We ran r2SCAN meta-GGA on InP (F-43m, cubic) ((111)[11-2] shear at a constant hydrostatic pressure of 8 GPa, other stress components relaxed, stress and strain relative to the hydrostatic state) and found that its shortest interatomic distance d(In–P) at the highest stress for pairs that were neighbours before straining is 2.48 angstrom and its d_max(In–P) at peak stress over pairs that are neighbors at zero strain is 2.51 angstrom.